optB88-vdW predicts that Ti5SnGa2O2 (space group Amm2) has a density of electronic states g(E) within roughly 0.2 eV on either side of the Fermi level of 0.570 states/eV per atom. HSE06 hybrid DFT gives Mg2 O1 Sc6 (space group Fm3̄m) (under biaxial strain of -1.2% in the (001) plane) a density of electronic states g(E) within roughly 0.2 eV on either side of the Fermi level of 0.699 states/eV per atom, an E_strained − E_unstrained of 2.061 meV atom⁻¹ and an average in-plane stress (tensile positive) of -1.375 GPa. HSE06 hybrid DFT gives S4 Sn2 Te2 Zr1 (space group P3̄m1) a density of electronic states g(E) within roughly 0.2 eV on either side of the Fermi level of 0.183 states/eV per atom. r2SCAN+D3(BJ)-ATM predicts that Mo3W5 (space group Im-3m) has a density of electronic states g(E) within roughly 0.2 eV on either side of the Fermi level of 0.475 states/eV per atom. r2SCAN+rVV10 predicts that Co2 Nb1 Ru2 Ti1 (space group Imm2) has a density of electronic states g(E) within roughly 0.2 eV on either side of the Fermi level of 1.161 states/eV per atom. AM05 predicts that Co1 Ir1 Sr1 (space group Imma) has a density of electronic states g(E) within roughly 0.2 eV on either side of the Fermi level of 1.321 states/eV per atom, a spin polarisation near the Fermi level of -68.71 % and a maximum local spin moment of 1.491 μ_B. DFT (PBEsol) predicts that AlSb (space group Cmcm) has a density of electronic states g(E) within roughly 0.2 eV on either side of the Fermi level of 0.334 states/eV per atom and a mean Fermi speed of 8.460 10⁵ m/s. TM gives Co1 Ni2 Pt2 Ru3 (space group Pmmm) a density of electronic states g(E) within roughly 0.2 eV on either side of the Fermi level of 1.296 states/eV per atom, a spin polarisation near the Fermi level of -10.68 % and a maximum local spin moment of 1.602 μ_B.